First-principles data

crystal; space group; case; functional; remark; result
CdMg₅; P-62m; -; PET-MAD-S 1.6 (machine-learned potential); -; "transverse elastic wave velocity in the polycrystal 2.641 km s⁻¹; θ_D^el 313.4 K"
(001) rock-salt thallium bromide surface; -; slab thickness = 6.8 Å; PBE; -; "mean distance to the closest neighbouring atom 3.128 Å; vertical distance between the film's topmost and bottommost nuclei 3.291 Å; minimum interatomic distance 3.128 Å"
AsBr₃Mg₆P₂; R32; -; PBEsol; -; conduction-band effective mass 0.22 mₑ
(100) BiO₂Y₂ surface; I4/mmm; slab thickness = 9.7 Å; rev-vdW-DF2; doubtful: it includes the strain energy of another functional's geometry; surface energy σ 1.11 J m-2
N₃Nb₂Ta; Pmn2₁; -; r2SCAN; -; "cell parameter a 2.948 Å; cell length b 8.643 Å; unit cell dimension c 5.108 Å"
monoclinic hafnium oxide; -; neutral O vacancy defect (Vac_O) (4-fold site), 24-atom supercell; mBJ; -; theoretical E_gap (HOMO-LUMO) 2.840 eV
(100) O₄TiW surface; Imm2; slab thickness = 6.0 Å; PBEsol; -; "mean distance to the closest neighbouring atom 1.827 Å; vertical distance between the film's topmost and bottommost nuclei 5.271 Å; minimum interatomic distance 1.763 Å"
SnTe₄Zr; P-3m1; substitutional Sb impurity at the Sn site (Sb_Sn), 1 of 4 replaced; PBE+D3(BJ); -; density of electronic states g(E) within roughly 0.4 eV on either side of the Fermi level 0.467 states/eV per atom